orthorhombic LaTi$_2$Sn in Cmcm by r2SCAN => C44 49.4 GPa, C55 77.4 GPa, C66 47.2 GPa
monoclinic V$_3$NiP$_4$ in Pm by r2SCAN => shear modulus of elasticity 103 GPa, elastic modulus 244 GPa, Poisson ratio (ν) 0.18, mass per unit volume 5.26 g/cm3, bulk modulus (K) 124 GPa, A$_U$ 0.48
trigonal Ba$_9$Pt$_2$Au$_4$ in P$\bar{3}$c1 by r2SCAN => partial DOS of Ba 5d states at E$_F$ per eV and Ba atom 0.60, partial DOS of Pt 5d states at E$_F$ per eV and Pt atom 0.059, partial DOS of Au 5d states at E$_F$ per eV and Au atom 0.019
Zr3Cu2Zn in Cmmm by r2SCAN => volume 17.7 Å³ per atom
monoclinic NaNdFeWO$_6$ in P2$_1$ by r2SCAN+U (remark: 4f levels left out; 4f moments left out) => pressure derivative of the band gap -28.2 meV/GPa, computed band-gap deformation potential dE_g/d ln V 3.74 eV, d ln M/d ln V 0.02, bulk modulus (K) 133 GPa
orthorhombic LiSCN (lithium sulfocyanate) in Pnma by r2SCAN => bulk modulus B$_0$ 23 GPa
Sc4TiPt5 in P4/mmm by r2SCAN => partial DOS of Sc 3d states at E$_F$ per eV and Sc atom 0.64, partial DOS of Ti 3d states at E$_F$ per eV and Ti atom 1.79, partial DOS of Pt 5d states at E$_F$ per eV and Pt atom 0.30
cubic Mg$_4$Co$_7$Sb$_6$ in Im$\bar{3}$m by r2SCAN => DOS at the Fermi level 0.24 per eV per atom
orthorhombic LaRuAl$_4$ in Pmma by r2SCAN => DOS at the Fermi level 0.40 per eV per atom
monoclinic LiClO$_4$·H$_2$O in C2/c by HSE06 => computed VBM–CBM gap 8.02 eV
tetragonal Ti$_5$SiSb$_2$ in I4/mcm by r2SCAN => L* (CIELAB colour) 72, a* 2, b* coordinate in CIELAB colour space -2, C* (CIELAB color) 3
monoclinic Pd$_8$Ga$_2$Se in C2/m by r2SCAN => E$_{form}$ -0.42 eV/atom
ZrVIr in Amm2 by r2SCAN => interband part of Im ε(ω) at a photon energy of 3 eV 21, interband part of Im ε(ω) at a photon energy of 5 eV 11
monoclinic Ac$_2$P$_3$N$_7$ in C2/c by r2SCAN shifted to the HSE06 gap => static refractive index n(0) 2.18, clamped-ion dielectric permittivity ε(∞) 4.75, index of refraction at 589 nm 2.22, long-wavelength birefringence 0.080, birefringence at 589 nm 0.089, V$_d$ 36
rhombohedral Rb$_6$SnBr$_8$ in R$\bar{3}$ by r2SCAN + spin-orbit coupling => spin-splitting energy ΔE (VB) 0.00 meV, linear-in-k valence-band spin-splitting parameter 0.00 eV Å, spin-orbit split-off energy of the conduction band 0.35 eV, SOC-induced conduction-band spin splitting 0.00 meV, linear spin-splitting coefficient of the conduction band 0.00 eV Å
orthorhombic Mg$_4$PdGa$_3$ in Pmm2 by r2SCAN => nearest-neighbour Pd–Ga distance 2.57 Å, shortest Ga–Ga bond length 2.63 Å, nearest-neighbour Mg–Pd distance 2.70 Å, nearest-neighbour Mg–Ga distance 2.75 Å
hexagonal Ti$_6$MnGa$_2$ in P$\bar{6}$2m by r2SCAN => d ln M/d ln V 6.14, bulk modulus (K) 100 GPa
orthorhombic ScMgAg in Pnma by r2SCAN => occupation n_3d per Sc atom 1.9, centroid of the occupied Sc 3d PDOS (E$_F$ = 0) -1.34 eV, occupation n_4d per Ag atom 9.8, centroid of the occupied Ag 4d PDOS (E$_F$ = 0) -5.46 eV
rhombohedral Sr$_3$Fe$_2$(SeO$_3$)$_6$ in R$\bar{3}$c by r2SCAN+U => hull distance 0.0 meV atom⁻¹, mass per unit volume 4.26 g/cm3
tetragonal Cu$_2$PdGa in P4/mmm by r2SCAN => DOS at the Fermi level 0.42 per eV per atom
tetragonal Ca$_2$Ni$_3$PtAs$_4$ in P$\bar{4}$m2 by r2SCAN => hyperbolic bandwidth 0.00 eV, average interband ε₂ between 800 and 2500 nm 38
Hf5Co4Ru in P4/mmm by r2SCAN => average Bader volume per Hf atom 13.9 Å3, average Bader volume per Co atom 17.8 Å3, average Bader volume per Ru atom 21.0 Å3
monoclinic Ba$_3$SrN$_2$F$_2$ in Cm by r2SCAN => effective hole mass along a direction tilted 3° from the normal to the a–b plane 5.9 m_e, hole effective mass along [010] 8.1 m_e, hole effective mass at 3° from the a axis 38 m_e
orthorhombic UCm$_2$N$_4$ in Pbam by r2SCAN => occupation n_6d per U atom 1.9, centre of gravity of the occupied U 6d states with respect to the top of the valence band -3.07 eV, occupation n_5f per U atom 2.6, centre of gravity of the occupied U 5f states with respect to the top of the valence band -1.48 eV, number of electrons in occupied 6d states per curium atom 1.5, ε_6d − E$_{VBM}$ (Cm, occupied states) -2.55 eV
orthorhombic Ru$_3$Rh$_5$ in Pmm2 by r2SCAN => absorption cross section per unit volume of a small sphere in water from 400 to 700 nm 6.0 μm²/μm³, absorption cross section per unit volume of a small sphere in water from 700 to 1350 nm 2.0 μm²/μm³
triclinic Ti$_7$S$_{12}$ in P$\bar{1}$ by r2SCAN => plasma frequency 1.83 eV, rms band velocity at the Fermi level 2.34 ×10⁵ m/s, resistivity–mean free path product (ρλ) 36.6 ×10⁻¹⁶ Ω m², plasma frequency along the direction where it is lowest 0.59 eV, maximum plasma frequency 2.56 eV, resistivity–mean free path product along the best axis 19.5 ×10⁻¹⁶ Ω m²
cubic Ti$_3$SnH in Pm$\bar{3}$m by r2SCAN => wavelength of the dip in reflectivity 670 nm, dip reflectivity R$_{dip}$ 49 %
Ba3Fe3NbSi2O14 in P321 by r2SCAN+U => mean Bader charge on barium atoms 1.66 e, mean Bader charge on iron atoms 1.88 e, mean Bader charge on niobium atoms 2.90 e, mean Bader charge on silicon atoms 3.30 e, mean Bader charge on oxygen atoms -1.44 e
monoclinic Rb$_3$PaSn$_2$S$_6$ in C2/m by r2SCAN+rVV10 => electron effective mass m$_n$* (density of states) 15 m_e, effective density of states for electrons at T = 300 K 1.5e+21 per cm³, energy separation to the next conduction band 0.08 eV, m$_h$* 0.90 m_e, hole density-of-states effective mass 2.2 m_e, effective density of states for holes at T = 300 K 8.4e+19 per cm³
In3I2Cl in I4/mmm by HSE06 => computed E$_g$^dir 1.37 eV, bandgap calculated with spin–orbit coupling (SOC) 1.32 eV, computed direct gap E$_g$,dir with spin-orbit coupling included 1.32 eV
trigonal La$_6$Co$_2$Ir in P$\bar{3}$1m by r2SCAN+rVV10 => net spin moment 0.06 μ_B/atom
monoclinic ScWN$_3$ in P2$_1$/m by r2SCAN shifted to the HSE06 gap => static refractive index n(0) 2.67, clamped-ion dielectric permittivity ε(∞) 7.10, index of refraction at 589 nm 2.87, long-wavelength birefringence 0.220, birefringence at 589 nm 0.296, V$_d$ 9.1